| compound | space group | system | method | remark | formation energy [eV] |
|---|---|---|---|---|---|
| trigonal ordered GaTe₀.₂₅Se₀.₇₅ | P3m1 | neutral gallium vacancy (site 3 of 4), 32-atom cell, chemical potentials of the pure elements | PBE+D3(BJ) | - | 2.47 |
| rhombohedral Mg₂TiGeO₆ | R3 | neutral oxygen interstitial, 40-atom cell, chemical potentials of the pure elements | DFT (PBE) | - | 1.83 |
| rock-salt rubidium chloride | - | neutral chlorine vacancy, in the rubidium-rich limit, using a cell of 32 atoms | PET-OMat-S (machine-learned potential) | - | 0.24 |
| monoclinic Ba₂BiTaO₆ | Pm | neutral barium vacancy, 30-atom cell, chemical potentials of the pure elements | DFT (PBE) | - | 5.04 |
| hexagonal GaBS₂ | P6̄m2 | neutral boron vacancy, 32-atom cell, chemical potentials of the pure elements | DFT-LDA | doubtful: it includes the strain energy of another functional's geometry | 2.65 |
| trigonal NiCuAl | P3m1 | neutral aluminum-on-nickel antisite defect, 27-atom cell, chemical potentials of the pure elements | PET-OMat-S (machine-learned potential) | - | -0.50 |
| tetragonal silica | I4̄m2 | neutral oxygen vacancy (site 2 of 3), in the oxygen-rich limit, using a cell of 30 atoms | DFT (PBEsol) | - | 5.72 |
| trigonal Hf₂ZrSe₆ | P3̄m1 | neutral selenium vacancy (site 3 of 3), 36-atom cell, chemical potentials of the pure elements | MACE-MPA-0+D3(BJ) (machine-learned potential) | - | 3.30 |
| rock-salt indium nitride | - | neutral indium vacancy, in the indium-rich limit, using a cell of 32 atoms | revPBE | doubtful: it includes the strain energy of another functional's geometry | 3.40 |
| monoclinic AlB₃N₄ | Pm | neutral nitrogen vacancy (site 1 of 4), 32-atom cell, chemical potentials of the pure elements | rev-vdW-DF2 | - | 6.58 |
| IrPt3Si4 | Pm | neutral Si vacancy (site 4 of 4), 32-atom cell, from the pure elements | PET-MAD-S 1.6 (machine-learned potential) | - | 1.62 |
| θ-aluminum oxide | - | neutral aluminum vacancy (4-fold site), in the aluminum-rich limit, using a cell of 30 atoms | DFT (PBEsol) | - | 12.39 |
| tetragonal zinc indium selenide | I4̄ | neutral zinc-on-indium antisite defect (site 1 of 2), 35-atom cell, chemical potentials of the pure elements | MACE-MPA-0 (machine-learned potential) | - | 0.36 |
| orthorhombic Ag₃Cu₃Sn₂ | Pmm2 | neutral tin vacancy (site 2 of 2), biaxial ε∥ = -0.75%, (100) plane in the ordered lattice's basis, cell size 32 atoms, μi at pure-element values | SevenNet-l3i5 (machine-learned potential) | doubtful: it relaxed to a cell whose proportions differ from the given one's by over 8% | 1.13 |
| Al2PAs | P3m1 | neutral As vacancy (site 2 of 3), 48-atom cell, from the pure elements | DFT (PBEsol) | - | 3.68 |
| zinc-blende gallium phosphide | - | neutral phosphorus-on-gallium antisite defect, in the phosphorus-rich limit, using a cell of 32 atoms | SCAN | doubtful: it includes the strain energy of another functional's geometry | 2.32 |
| trigonal AlSb₂BiTe₅ | P3m1 | neutral antimony-on-tellurium antisite defect (site 4 of 5), 36-atom cell, chemical potentials of the pure elements | DFT-LDA | doubtful: it includes the strain energy of another functional's geometry | 0.27 |
| hexagonal GST-147 | P3̄m1 | neutral antimony vacancy (site 2 of 2), 36-atom cell, chemical potentials of the pure elements | SevenNet-0 (machine-learned potential) | doubtful: it includes the strain energy of another functional's geometry | 0.78 |
| cubic Ba₂TiSnO₆ | Fm3̄m | neutral oxygen vacancy, 30-atom cell, chemical potentials of the pure elements | DFT (PBEsol) | - | 3.79 |
| trigonal ordered W₀.₅Mo₀.₅SeTe | P3m1 | neutral tungsten vacancy, 24-atom cell, chemical potentials of the pure elements | PBE+D3(BJ) | - | 3.32 |
| monoclinic Pt₃Pd₂Ni₃Si₄ | Pm | neutral platinum-on-nickel antisite defect (4-fold site), 24-atom cell, chemical potentials of the pure elements | DFT (PBE) | - | -0.08 |
| CoPt3Ge2Si2 | Pm | neutral Pt-on-Co antisite, 32-atom cell, from the pure elements | DFT (PBEsol) | - | -0.09 |
| TaMo2CrN4 | P-6m2 | neutral Ta vacancy, 32-atom cell, from the pure elements | AM05 | doubtful: it includes the strain energy of another functional's geometry | 3.40 |
| rhombohedral Al₂CS | R3̄m | neutral sulfur-on-aluminum antisite defect, 28-atom cell, chemical potentials of the pure elements | WC | doubtful: it includes the strain energy of another functional's geometry | 3.38 |